{"compound": "perovskite KCoF3", "space_group": "Pm-3m", "method": "r2SCAN+U", "enthalpy of formation [eV per atom]": -2.69}
{"compound": "AcRu2In2B", "space_group": "Cmcm, #63", "method": "r2SCAN", "volume [Å3/atom]": 19.5}
{"compound": "Sc2BeHg", "space_group": "Fm-3m, #225", "method": "PBEsol", "net magnetic moment μ [Bohr magnetons per atom]": 0.00}
{"compound": "Bi2GeTe4", "space_group": "R3m, #160", "method": "rev-vdW-DF2", "D_calc [g/cm3]": 7.22, "lab value": "Bi2GeTe4 (trigonal, R-3m): density 7.512 g/cm³ (calculated from X-ray cell)"}